First-principles data

monoclinic HfO2, (Li_i–Ti_Hf) defect complex, spin-1/2 center with charge 0 and roughly C1 symmetry by DD-PBE0 on HSE06 geometries → N↑ − N↓ summed over all Hf atoms 0.01 electrons, N↑ − N↓ summed over all Li atoms 0.03 electrons, N↑ − N↓ summed over all O atoms 0.08 electrons, N↑ − N↓ summed over all Ti atoms 0.87 electrons
ordered Hf0.5Zr0.5O2 (space group Pc), (Ti_Hf–Sr_Hf) defect complex, ferroelectric orthorhombic phase with alternating (001) planes of Hf and Zr, q = -1, S = 1/2, near-C1 symmetry by hybrid DFT (HSE06) (remark: this charge is never the stable one) → N↑ − N↓ summed over all Hf atoms -0.02 electrons, N↑ − N↓ summed over all O atoms 1.00 electrons, N↑ − N↓ summed over all Sr atoms 0.02 electrons, N↑ − N↓ summed over all Ti atoms 0.00 electrons, N↑ − N↓ summed over all Zr atoms -0.01 electrons